First-principles data

According to HSE06 (relaxed in HSE06), an interstitial O2 molecule in amorphous In-Zn oxide (In:Zn = 1:3) (at a site beside a void where it rests at charge 0 as a triplet O2 molecule, with O bonded to Zn at 2.23 Å, and O bonded to In at 2.48 Å) (remark: a learned potential made the glass; not checked against measurements, and a related check on crystals missed; one site in one model) has a transition level below conduction band (0/-2) of 0.67 eV, a transition level below conduction band (0/-1) of 1.15 eV and a transition level below conduction band (-1/-2) of 0.19 eV. According to HSE06, the +2 charge state of a peroxide created by self-trapping of holes in a-In-Zn-O (In-to-Zn ratio of 2 to 1) (on atoms within a few Å of an O site at the top of the valence band, originally bonded to Zn at 1.90 Å, Zn at 2.06 Å, In at 2.19 Å, In at 2.34 Å) (remark: a learned potential made the glass; not checked against measurements, and a related check on crystals missed; one site in one model) has a transition level below conduction band (+2/0) of 1.02 eV and a transition level above valence band (+2/0) of 0.92 eV.